Calculated properties

paratellurite (TeO2), O monovacancy, in the growth that favours it most; r2SCAN with HSE06 band edges (remark: further charges may be stable); energy of defect formation with the Fermi level at the gap centre 1.12 eV
ordered Mg0.5Cd0.5O (space group No. 160), N at the O position, site 3a at 0 0 0.89; r2SCAN with HSE06 band edges; (0/+1) CTL above the VBM 0.90 eV; donor ionization energy (0/+1) 1.27 eV; acceptor ionization energy (−1/0) 1.98 eV; (−1/0) CTL below the CBM 0.19 eV
Ga4CdAs4Se (space group No. 160), Mg at the Ga position, site 3a at 0 0 0.2, in the growth that favours it most; r2SCAN with HSE06 band edges; formation energy at the VBM for charge state 0 1.33 eV; formation energy at the VBM for charge state -1 1.37 eV
Ga2Au2AgMgY3(010) surface (space group No. 38), top layer Ga, then Au and, on the other side, top layer YMgAg, then Ga; r2SCAN; mean surface excess energy per unit area 1.36 J m⁻²; mean direction-averaged surface stress (tensile positive) 1.0 N/m
Sb3O7F(110) surface (space group No. 65), top layer a half-occupied layer of F, then O; r2SCAN; direction-averaged surface stress (tensile positive) 1.1 N/m
ordered AgAlSe1.5S0.5 (space group No. 5), F at the S position; r2SCAN with HSE06 band edges; ZPL energy for hole capture by the -1 charge state 1.34 eV; relaxation energy for hole capture in charge state -1 0.43 eV; mean phonon energy ħω for hole capture at q = -1 24 meV; Huang–Rhys factor (lower bound) for hole capture in the -1 charge state 18.2; classical hole capture barrier from the configuration coordinate diagram (initial charge -1) 0.47 eV; emission maximum assuming radiative hole capture by a center of charge -1 0.90 eV
Be5Fe(100) surface (space group No. 216), top layer a half-occupied layer of Be, then 2 Be; r2SCAN; surface relaxation Δz of the outer Be atoms (relative to the slab center, outward positive) -0.47 Å
Sn4CuPtLa2(001) surface (space group No. 38), top layer Sn, then La; r2SCAN; workfunction 4.67 eV
BaTeO3 (space group No. 11), N at the O position, site 2e at 0.85 0.25 0.89; r2SCAN with HSE06 band edges (remark: further charges may be stable); full width at half maximum of the emission band at 300 K for electron capture at charge 0 0.53 eV
AlNaF4(010) surface (space group No. 63), top layer Na, then 2 F, from the bulk band edges; HSE06; electron affinity (EA) 0.33 eV
ordered Bi2Te2.5S0.5 (space group No. 8); HSE06; calculated single-layer band gap 1.48 eV
BaGeF6(10-10) surface (space group No. 148), top layer F, then F and F; r2SCAN; calculated E_gap at the surface 6.69 eV